Task: estimate the RPBE result for Rh3Au/Os(0001) under −2% strain at 110 °C and 10000 Pa.
Answer: lowest exchange energy with the second layer 0.88 eV and barrier of O + H 1.29 eV

Task: estimate the VASP (RPBE) result for Pt3Sn/Pt(111) under +1.5% strain at 150 °C.
Answer: lowest exchange energy with the second layer 0.23 eV, desorption temperature 368 K and CO coverage 0.27 ML

Q: What does VASP (RPBE) give for the (111) facet of Cu (300 °C, 100 Pa)?
A: The lowest exchange energy with the second layer is 0.00 eV, the barrier of O + H is 1.05 eV and the log10 of the cleaning time in seconds is -0.99.

Q: What does our DFT code (PBE) give for Au-covered Ag(111)?
A: The lowest exchange energy with the second layer is -0.04 eV, the height of OH above the scaling line is 0.10 eV, the overpotential of oxygen reduction is 0.734 V and the dissolution potential is 1.55 V.

Q: What does our DFT code (PBE) give for Pt/Rh(111) at +1% strain, 250 °C, 100 Pa?
A: The lowest exchange energy with the second layer is 0.29 eV, the barrier of O + H is 0.80 eV, the barrier of OH + H is 0.21 eV and the log10 of the cleaning time in seconds is -3.91.

Task: estimate the RPBE result for Cu/Ru(0001) (ε = −1%, T = 150 °C, p = 100 Pa).
Answer: lowest exchange energy with the second layer 1.44 eV and barrier of O + H 1.19 eV

Task: estimate the DFT code (PBE) result for Cu/Ir(111) (ε = −1%, T = 150 °C, p = 10000 Pa).
Answer: lowest exchange energy with the second layer 0.69 eV, barrier of O + H 1.27 eV and log10 of the cleaning time in seconds 1.23

Task: estimate the VASP (RPBE) result for Pt3Sn/Ru(0001) under +1% strain at 170 °C and 10000 Pa.
Answer: lowest exchange energy with the second layer 1.03 eV, barrier of O + H 0.72 eV, barrier of OH + H 0.75 eV and log10 of the cleaning time in seconds 0.36

Q: What does RPBE give for Rh3Cu/Ru(0001) (T = 160 °C, p = 10 Pa)?
A: The lowest exchange energy with the second layer is 0.63 eV, the barrier of O + H is 1.38 eV and the barrier of OH + H is 0.97 eV.

Q: What does RPBE give for the Rh(111) surface under −2% strain?
A: The lowest exchange energy with the second layer is 0.00 eV and the height of OH above the scaling line is 0.04 eV.

Task: estimate the RPBE result for Cu3Pd/Cu(111) under +1.5% strain at 400 °C and 100 Pa.
Answer: lowest exchange energy with the second layer 0.13 eV and barrier of O + H 0.85 eV

Task: estimate the DFT code (PBE) result for Pt/Pd/Au(111) at +1% strain, 300 °C, 100 Pa.
Answer: lowest exchange energy with the second layer 0.04 eV, barrier of O + H 1.26 eV, barrier of OH + H 0.81 eV and log10 of the cleaning time in seconds -2.15

Q: What does RPBE give for Pt/Ir/Au(111) (ε = +1%, T = 70 °C, p = 100 Pa)?
A: The lowest exchange energy with the second layer is 0.10 eV, the barrier of O + H is 1.02 eV and the barrier of OH + H is 0.67 eV.

Q: What does our DFT code (PBE) give for Rh/Ru(0001) at +2% strain, 200 °C, 10 Pa?
A: The lowest exchange energy with the second layer is 0.42 eV, the barrier of O + H is 1.27 eV, the barrier of OH + H is 0.84 eV and the log10 of the cleaning time in seconds is 0.13.

Task: estimate the DFT code (PBE) result for Os3Au/Ru(0001) under −1% strain at 150 °C and 100 Pa.
Answer: lowest exchange energy with the second layer -0.32 eV, barrier of OH + H 0.92 eV and log10 of the cleaning time in seconds 6.41

Q: What does our DFT code (PBE) give for Pt/Ni/Ru(0001), 200 °C?
A: The lowest exchange energy with the second layer is 0.33 eV, the M-CO stretch of atop CO is 472 cm⁻¹, the C-O stretch of atop CO is 2068 cm⁻¹, the desorption temperature is 375 K and the CO coverage is 0.25 ML.

Q: What does VASP (RPBE) give for Pt3Au/Re(0001) under −1% strain at 200 °C?
A: The lowest exchange energy with the second layer is 0.68 eV, the M-CO stretch of atop CO is 430 cm⁻¹, the C-O stretch of atop CO is 2061 cm⁻¹, the desorption temperature is 272 K and the CO coverage is 0.007 ML.

Q: What does RPBE give for Ir3Pt on Ru(0001)?
A: The lowest exchange energy with the second layer is 0.20 eV, the height of OH above the scaling line is 0.09 eV and the dissolution potential is 1.20 V.

Q: What does VASP (RPBE) give for Pt/Ru(0001) (ε = −1%, T = 160 °C, p = 10000 Pa)?
A: The lowest exchange energy with the second layer is 0.53 eV, the barrier of O + H is 0.96 eV, the barrier of OH + H is 0.57 eV and the log10 of the cleaning time in seconds is -0.98.

Q: What does RPBE give for Ir3Sn/Ir(111) under +1% strain at 150 °C?
A: The lowest exchange energy with the second layer is 1.68 eV and the CO adsorption energy is -1.45 eV.

Task: estimate the VASP (RPBE) result for Ir3Pt/Ru/Rh(111) at +1% strain.
Answer: lowest exchange energy with the second layer 0.10 eV, height of OH above the scaling line 0.05 eV, overpotential of oxygen reduction 0.963 V and dissolution potential 1.27 V

Task: estimate the VASP (RPBE) result for Os(0001) (ε = −1.5%, T = 25 °C, p = 100 Pa).
Answer: lowest exchange energy with the second layer 0.00 eV, barrier of O + H 1.44 eV, barrier of OH + H 0.91 eV and log10 of the cleaning time in seconds 10.7

Q: What does VASP (RPBE) give for Ru3Os/Os(0001), 50 °C, 1000 Pa?
A: The lowest exchange energy with the second layer is 0.21 eV, the barrier of O + H is 1.51 eV, the barrier of OH + H is 1.11 eV and the log10 of the cleaning time in seconds is 9.63.

Task: estimate the DFT code (PBE) result for Pt3Au/Pt(111) (T = 25 °C, p = 1000 Pa).
Answer: lowest exchange energy with the second layer 0.35 eV, barrier of O + H 1.13 eV, barrier of OH + H 0.27 eV and log10 of the cleaning time in seconds 5.54

Task: estimate the DFT code (PBE) result for Ag3Pd/Pd(111) (T = 180 °C, p = 10000 Pa).
Answer: lowest exchange energy with the second layer 0.13 eV, barrier of O + H 0.75 eV, barrier of OH + H 0.75 eV and log10 of the cleaning time in seconds -3.39

Task: estimate the DFT code (PBE) result for Ir3Pd/Ir(111) under +1% strain at 75 °C and 10000 Pa.
Answer: lowest exchange energy with the second layer 0.30 eV, barrier of O + H 1.11 eV, barrier of OH + H 0.63 eV and log10 of the cleaning time in seconds 2.90

Task: estimate the RPBE result for Cu/Rh(111) (ε = +2%, T = 95 °C, p = 10000 Pa).
Answer: lowest exchange energy with the second layer 0.47 eV and barrier of O + H 1.19 eV

Task: estimate the DFT code (PBE) result for the Pt/Ir(111) surface (T = 190 °C, p = 10000 Pa).
Answer: lowest exchange energy with the second layer 0.48 eV, barrier of O + H 0.85 eV, barrier of OH + H 0.25 eV and log10 of the cleaning time in seconds -3.51

Q: What does our DFT code (PBE) give for Pt3Ag/Ru(0001) at −1.5% strain, 120 °C?
A: The lowest exchange energy with the second layer is 1.09 eV, the M-CO stretch of atop CO is 470 cm⁻¹ and the C-O stretch of atop CO is 2046 cm⁻¹.